Simulation summary

crystal, case, theory, remark, result
B1-phase ZnO with Sc occupying 12.5% of the cation sites and 6.25% of the cation sites vacant for charge compensation, "σ = 0, single SQS configuration, Zn39Sc6O48", r2SCAN+rVV10, -, volume per cation site 19.57 Å^3
Er-doped polar orthorhombic HfO2 (Pca2₁) with Er on 6.25% of cation sites and charge-compensating vacancies on 1.56% of O sites, "ε = -2% (biaxial), (111) film, Hf30Er2O63 SQS supercell, uniform P reversal, spacer and polar layers trading places", r2SCAN+rVV10, 4f levels left out, transition-state cell volume normalised by the number of cation sites 32.97 Å^3; calculated bandgap energy (at the transition state) 4.19 eV